{"formula": "the reaction Al(CH3)Cl2* → AlCl2* + CH3* on Al/Ni-terminated NiAl(110)", "xc": "RPBE//rev-vdW-DF2", "Ea from the adsorbed reactant [eV]": 0.75, "apparent activation barrier, referenced to the gas-phase reactant [eV]": 0.12}
{"formula": "the reaction SiBrCl2* → SiBrCl* + Cl* on Si-terminated Mo3Si(110)", "xc": "r2SCAN+rVV10//rev-vdW-DF2", "remark": "the same calculation in rev-vdW-DF2 missed its lab check", "Ea from the adsorbed reactant [eV]": 0.41}
{"formula": "surface reaction POF₃_ads → PF₃_ads + O_ads on single-crystal Ru(0001)", "xc": "RPBE//rev-vdW-DF2", "Ea from the adsorbed reactant [eV]": 0.01, "apparent activation barrier, referenced to the gas-phase reactant [eV]": 0.02}
{"formula": "the reaction MoOBr* → MoO* + Br* on Mo(111)", "xc": "optB88-vdW//rev-vdW-DF2", "remark": "the same calculation in rev-vdW-DF2 missed its lab check", "Ea from the adsorbed reactant [eV]": 0.39}
{"formula": "reaction C₂H₅(a) → CH₃CH(a) + H(a) on RhSi(011) in the MnP structure with Si termination (axes b < a < c)", "xc": "RPBE//rev-vdW-DF2", "Ea from the adsorbed reactant [eV]": 1.36}
{"formula": "the reaction BHBr* → BH* + Br* on W(110)", "xc": "optB88-vdW//rev-vdW-DF2", "remark": "the same calculation in rev-vdW-DF2 missed its lab check", "Ea from the adsorbed reactant [eV]": 0.23}
{"formula": "splitting of CH₃CH(CH)NCH* into CH₃CHCH* + HCN* on the mixed aluminum/cobalt-terminated CoAl(110) surface", "xc": "rev-vdW-DF2", "remark": "this method missed its lab check", "Ea from the adsorbed reactant [eV]": 0.53}
{"formula": "the reaction Si(CH3)2(OC(CF3)(CHC(CF3)(O)))* → hfac* + Si(CH3)2* on Ir(111)", "case": "hfac: hexafluoroacetylacetonate", "xc": "optB88-vdW//rev-vdW-DF2", "remark": "the same calculation in rev-vdW-DF2 missed its lab check", "Ea from the adsorbed reactant [eV]": 0.68}
{"formula": "the reaction CH3C(N)NC(CH2)CH2* → CH2C(CH2)N* + CH3CN* on Cu(111)", "xc": "rev-vdW-DF2", "remark": "this method missed its lab check", "Ea from the adsorbed reactant [eV]": 1.28}
{"formula": "the reaction CHCO* → CHC* + O* on Rh(111) precovered with 6.0 O per nm²", "case": "1.01 nm² cell", "xc": "rev-vdW-DF2", "remark": "this method missed its lab check on clean surfaces' barriers; the barrier may be too high, as the path starts above the reactants' lowest state; the layer rearranges into a higher form than its reference, and a lower one may exist", "Ea from the adsorbed reactant [eV]": 2.53, "reverse barrier height, Eb,rev, from products at infinite separation on the surface [eV]": 1.49, "ETS(covered) − ETS(clean), both relative to the gas phase [eV]": 1.24}
{"formula": "SiH₂CH₃(ads) → CH₃(ads) + SiH₂(ads) on δ-Ni₂Si(100) with Ni termination, axes b < a < c", "xc": "r2SCAN+rVV10//rev-vdW-DF2", "remark": "the same calculation in rev-vdW-DF2 missed its lab check", "Ea from the adsorbed reactant [eV]": 1.11}
{"formula": "reaction SiF₂(a) → SiF(a) + F(a) on IrSi(011), Si termination, b < a < c axis convention", "xc": "RPBE//rev-vdW-DF2", "Ea from the adsorbed reactant [eV]": 0.45, "apparent activation barrier, referenced to the gas-phase reactant [eV]": -1.85}
{"formula": "TiBr₃* dissociation into TiBr₂* and Br* on the Si-terminated C49-TiSi₂(021) surface (a < c < b)", "xc": "r2SCAN+rVV10//rev-vdW-DF2", "remark": "the same calculation in rev-vdW-DF2 missed its lab check; the surface itself rearranges", "Ea from the adsorbed reactant [eV]": 0.59}
{"formula": "surface reaction CHNH₂(a) → CNH₂(a) + H(a) on the Si termination of TiSi(210) (unit cell axes b < c < a)", "xc": "rev-vdW-DF2", "remark": "this method missed its lab check", "Ea from the adsorbed reactant [eV]": 0.94}
{"formula": "the reaction SiF2I2* → SiF2I* + I* on Co/Si-terminated CoSi(100)", "xc": "RPBE//rev-vdW-DF2", "Ea from the adsorbed reactant [eV]": 0.12, "apparent activation barrier, referenced to the gas-phase reactant [eV]": -0.03}
{"formula": "hydrogen transfer from adsorbed Ta(NH)F₂ to the N-terminated ε-TaN(101̄1) surface to form adsorbed TaNF₂", "xc": "r2SCAN+rVV10//rev-vdW-DF2", "remark": "the same calculation in rev-vdW-DF2 missed its lab check", "Ea from the adsorbed reactant [eV]": 0.99}